Calculated properties

We ran HSE on SrNiRuGe2 in I-4m2 (+1.5% biaxial strain in the (001) plane) and found that its density of states N(E) averaged over approximately E_F ± 0.2 eV is 0.257 states/eV per atom, its energy relative to the unstrained structure is 5.017 meV/atom and its mean biaxial stress (tension positive) is 2.801 GPa.

When Ti3Mo3Sb2 in #155 is calculated with rVV10, the density of states N(E) averaged over approximately E_F ± 0.2 eV is 0.640 states/eV per atom.

We ran BEEF-vdW on BaLa3 in #123 and found that its density of states N(E) averaged over approximately E_F ± 0.2 eV is 1.637 states/eV per atom, its ⟨v_F⟩ is 2.660 10⁵ m/s, its G_VRH is 11.17 GPa, its E_VRH is 28.15 GPa, its elastic constant C11 is 43.22 GPa and its elastic constant C12 is 1.41 GPa.

When Hf2TiSe3Te3 in #156 is calculated with r2SCAN+D3(BJ), the density of states N(E) averaged over approximately E_F ± 0.2 eV is 0.224 states/eV per atom.

When Cu3C in #182 is calculated with GGA-PBEsol, the density of states N(E) averaged over approximately E_F ± 0.2 eV is 0.659 states/eV per atom, the G_VRH is 16.37 GPa, the E_VRH is 47.38 GPa, the elastic constant C11 is 190.8 GPa, the elastic constant C12 is 163.0 GPa and the elastic constant C13 is 128.4 GPa.

When SrLuZn2Si2 in #164 (cell parameters taken from SrLaZn2Si2) is calculated with MS0, the density of states N(E) averaged over approximately E_F ± 0.2 eV is 0.421 states/eV per atom.

We ran DFT-LDA on ZrAuZn4 in #191 (+1.6% isotropic strain within the (11-20) plane) and found that its density of states N(E) averaged over approximately E_F ± 0.2 eV is 0.420 states/eV per atom.

When Hf3Pd2Zn in #99 is calculated with MGGAC, the density of states N(E) averaged over approximately E_F ± 0.2 eV is 0.771 states/eV per atom.

We ran WC on YAu2In in #225 (cell parameters taken from ZrAu2In) and found that its density of states N(E) averaged over approximately E_F ± 0.2 eV is 0.378 states/eV per atom.

We ran HISS on Ca3Cu2 in #71 (remark: doubtful: it relaxed to a cell whose proportions differ from the given one's by over 8%) and found that its density of states N(E) averaged over approximately E_F ± 0.2 eV is 0.597 states/eV per atom.

We ran GGA-PBEsol on PdTeSe4 in #12 and found that its density of states N(E) averaged over approximately E_F ± 0.2 eV is 0.276 states/eV per atom.

When Al3NSb2 in #119 is calculated with r²SCAN, the density of states N(E) averaged over approximately E_F ± 0.2 eV is 0.096 states/eV per atom.